First-principles data

* orthorhombic CaIrPtSiGe in Pmm2, #25, 1 + 1 superlattice: SevenNet-0 (machine-learned potential) volume 18.1 Å³ per atom
* Ti6TaNb in P21/m, 2 + 2 superlattice: DFT-PBEsol volume 16.9 Å³ per atom